Computed values

crystal & case & theory & remark & isotropic ⁹¹Zr HFCC [MHz] \\
\hline
baddeleyite (ZrO2) & Si-vacancy pair (Si_{Zr}–v_{O}), charge +1, spin 1/2, on the O site with 3 Zr at a mean 2.09 Å, about C1 symmetry, nucleus: Zr with 6 O at 2.04 to 2.35 Å, 3.82 Å from the atom with the most spin & HSE06 & hardly checked against measurements for such a metal; this charge is never the stable one; much of the isotropic part may be the PAW potential's error; the isotropic part is numerically unsure by about 3 MHz; the orbital term is left out, and may be large; the isotropic part lacks core polarization & -124 \\